crystal	space group	system	method	remark	substitutional energy [eV]
cubic hafnium pyrovanadate	Pa-3	Zr_Hf, on 1 of 4 sublattice sites	r2SCAN+D3(BJ)-ATM	-	0.24
HfTi3O8	Immm	F_O (site 2 of 3), on 1 of 32 sublattice sites	SevenNet-0 (machine-learned potential)	-	-1.07
CrSnO2	P6_3/mmc	Sb_Sn, on 1 of 8 sublattice sites	LDA	doubtful: it includes the strain energy of another functional's geometry	0.51
Y4ZnC2Bi	P-6m2	Zr_Y (site 2 of 2), on 1 of 16 sublattice sites	PBEsol	-	-0.72
cubic niobium carbide	-	Se_C, on 1 of 16 sublattice sites	OFR2	doubtful: it includes the strain energy of another functional's geometry	2.08
CdHgSeTe	P3m1	Cl_Se (site 1 of 3), on 1 of 9 sublattice sites	MS-B86bl	doubtful: it includes the strain energy of another functional's geometry	-0.08
Ti2ZnSb3	P-4m2	In substituting for Zn, 1 in 4	PET-OMAD-S (machine-learned potential)	-	0.42
Sn2CN2O	Pccn	P_O, on 1 of 8 sublattice sites	PBEsol	-	4.93
RhNiP	P31m	As_P (3-fold site), on 1 of 9 sublattice sites	PET-OMAD-S (machine-learned potential)	-	0.79
TiSiC2	P3m1	Al_Si, on 1 of 9 sublattice sites	PET-OMat-S (machine-learned potential)	-	0.58
PdNi2S4	I41/amd	Zn substituting for Ni, 1 in 8	PBEsol	-	0.69
Hf2TiMoN2	Amm2	O_N (next to 4 Hf, 1 Mo and 1 Ti), on 1 of 8 sublattice sites	r2SCAN	-	-1.13
SnSi9	I-4	Al_Sn, on 1 of 4 sublattice sites	HSE06	doubtful: it includes the strain energy of another functional's geometry	0.71
AgGaTe2	I-42d	P substituting for Ga, 1 in 8	MS-B86bl	doubtful: it includes the strain energy of another functional's geometry	2.35
Nb3Au2	I4/mmm	Mo substituting for Nb (next to 2 Au and 12 Nb), 1 in 15	PBEsol	-	0.02
Ba2CuZnO4	P4/mmm	Li_Cu, on 1 of 4 sublattice sites	PBEsol	-	-2.12
TiW7	Im-3m	Hf_Ti, on 1 of 4 sublattice sites	r2SCAN	-	0.63
Sc3BSn	R-3m	Pb_Sn, on 1 of 7 sublattice sites	LDA	doubtful: it includes the strain energy of another functional's geometry	0.42
BeZnGe2N4	I-4	Ga_Ge (site 2 of 2), on 1 of 10 sublattice sites	PBEsol	-	1.18
Ba2Au3Zn4Sn	C222	Ag_Zn (site 2 of 3), on 1 of 12 sublattice sites	rev-vdW-DF2	doubtful: it includes the strain energy of another functional's geometry	0.35
Ti2Pd3	C2/m	Al substituting for Pd (next to 7 Pd and 5 Ti), 1 in 18	PET-MAD-S 1.6 (machine-learned potential)	-	0.28
arsenic telluride (As2Te3)	P-1	Br_Te (6-fold site), on 1 of 21 sublattice sites	rVV10	-	-0.86
SnGe11	P31m	Sb_Ge (site 3 of 5), on 1 of 66 sublattice sites	SevenNet-0 (machine-learned potential)	-	0.21
ZrNi2In5	C2/m	Co substituting for Ni, 1 in 8	PBEsol	-	0.55